DFT results

SCAN+rVV10 predicts that neutral Zr on the Ti site (Zr_Ti) in ZrTi2PdO (space group I4/mcm) (supercell size: 30 atoms, reference: pure elements) (remark: doubtful: it includes the strain energy of another functional's geometry) has a ΔEf of 0.32 eV.
HSE predicts that substitutional Sb on the Po site (Sb_Po) in Cs2PoCl2Br4 (space group I4/mmm) (1/4 substitution) has a computed maximum gap around the Fermi energy of 1.657 eV, a computed HOMO-LUMO gap of 0.852 eV, a net μ_spin per cell of 1 μB and a largest local magnetic moment (spin contribution) of 0.186 μB.
r²SCAN gives a free-standing 2D crystal of HgGaTeI (remark: doubtful) a conduction band minimum below the vacuum level of 3.78 eV.
WC gives the (110) surface of Hf3Zn2 (space group P4/mmm) (9.1 Å film) (remark: doubtful: it includes the strain energy of another functional's geometry) a γ_surf of 2.15 J/m^2.
r²SCAN gives a neutral Cd-site vacancy (V_Cd) in ordered Cd0.25Zn0.75Te (space group P-4m2) (cell size N_atoms = 32) a mean outward NN displacement Δr around the defect of -0.215 angstrom and a greatest distance moved by any host atom of 0.217 angstrom.
BEEF-vdW predicts that a neutral Mn-site vacancy (V_Mn) (next to 2 Co, 8 Mn and 2 Pt) in Mn6CoPt (space group P4/mmm) (cell size N_atoms = 32) (remark: doubtful: the cells may be in different spin or electronic states, so their differences needn't come from the stated change) has a D(E) averaged from about 0.4 eV below to about 0.4 eV above EF of 0.961 states/eV per atom, a spin polarisation of the electronic states near the Fermi level of -8.72 %, a net μ_spin per cell of 10.97 μB and a largest local magnetic moment (spin contribution) of 2.545 μB.
PET-OMat-S (machine-learned potential) gives substitutional Hg on the Al site (Hg_Al) (site 3 of 3) in La2CoAl8 (space group Cmmm) (1/24 substitution) a substitution energy E_sub of 0.67 eV.
r²SCAN predicts that a neutral Sn-site vacancy (V_Sn) (site 2 of 2) in HfSnO4 (space group Pmmm) (cell size N_atoms = 24) (remark: doubtful: the moment doesn't fit the electron count, so bands are partly filled on this k-mesh) has a net μ_spin per cell of 2.856 μB and a largest local magnetic moment (spin contribution) of 0.476 μB.